| Compound | Case | Theory | Remark | Peak cross-section of the O K-edge absorption (1st of 3 peaks) [Mb] | Peak cross-section of the O K-edge absorption (2nd of 3 peaks) [Mb] | Peak cross-section of the O K-edge absorption (3rd of 3 peaks) [Mb] |
|---|---|---|---|---|---|---|
| amorphous InGaZnO4 generated with a cooling rate of 3 K/ps | O atom (neighbours Ga at 1.80 Å (which has 4 O), Zn at 1.93 Å (4 O), In at 2.21 Å (6 O)), quenched sample #2, defects: none, rearranged to lower energy, broadening: 1 eV, energy calibration: measured ZnO peak | r²SCAN with a full core hole | not checked against measurements; a learned potential made the glass | 1.08 | 0.75 | 0.46 |